Computed values

When LuSeCl [Pmmn, orthorhombic] is calculated with r²SCAN+rVV10, the effective mass of electrons along the crystallographic a axis is 0.84 m_e, the electron effective mass along [010] is 1.0 m_e and the electron effective mass me* along the c direction is 1.4 m_e.

We ran r2SCAN on Zr2Pd2AlSb [I-42d, tetragonal] and found that its Sb 5s orbital occupancy per atom is 1.5, its centroid of the occupied Sb 5s PDOS (E_VBM = 0) is -9.93 eV, its Sb 5p orbital occupancy per atom is 3.7 and its centroid of the occupied Sb 5p PDOS (E_VBM = 0) is -3.22 eV.

We ran r²SCAN+U+rVV10 on CsPuVCl6 [P312] and found that its magnetisation μ0M is 0.077 T.

We ran r²SCAN+rVV10 on Rb2Mg2InBr7 [I4/mmm, tetragonal] and found that its dNN(Mg–Br) is 2.62 Å, its dNN(Rb–Br) is 3.38 Å and its dNN(In–Br) is 3.66 Å.